formula & symmetry & theory & density of electronic states at ε_F [per eV per atom] \\
\hline
UPtRbTe3 & No. 63 & r2SCAN+rVV10 & 0.37 \\
CuNi3Y2As4 & No. 115 & r2SCAN meta-GGA & 0.34 \\
ZnMoV2 & No. 123 & r2SCAN meta-GGA & 0.33 \\
CrSe2 & No. 164 & r2SCAN+rVV10 & 0.49 \\
GaIr4La2As3 & No. 115 & r2SCAN meta-GGA & 0.57 \\
Cr5SrSe8 & No. 8 & r2SCAN meta-GGA & 0.29 \\
La3SbPN & No. 11 & r2SCAN+rVV10 & 0.014 \\
Mn4Sr3Ge4 & No. 217 & r2SCAN meta-GGA & 0.15 \\
GaGd3N & No. 221 & r2SCAN meta-GGA & 0.31 \\
Pt9CaSr2 & No. 166 & r2SCAN meta-GGA & 0.57 \\
Au2Rh2La3Ge4 & No. 71 & r2SCAN meta-GGA & 0.55 \\
CuZrGe & No. 62 & r2SCAN meta-GGA & 0.40 \\